Benchmark for LaCo12B6 (R-3m)

Lattice constant a: experiment: 9.53 Å (SrNi12B6 type, 300 K); 9.499 Å (SrNi12B6 type, 200 K); 9.534 Å (SrNi12B6 type, 298 K) | calculated: DFT (PBEsol) 9.342 Å; DFT (PBE) 9.448 Å
Net moment: experiment: 0.285 μB (saturation moment per atom, 4 K, at 2 T) | calculated: SCAN+rVV10 0.471 μB/atom; DFT (PBE) 0.363 μB/atom; r2SCAN meta-GGA 0.503 μB/atom; DFT-LDA 0.286 μB/atom; DFT (PBEsol) 0.326 μB/atom; HSE06 hybrid DFT 0.992 μB/atom
Lattice constant c: experiment: 7.512 Å (SrNi12B6 type, 298 K); 7.489 Å (SrNi12B6 type, 200 K); 7.498 Å (SrNi12B6 type, 300 K) | calculated: DFT (PBEsol) 7.352 Å; DFT (PBE) 7.445 Å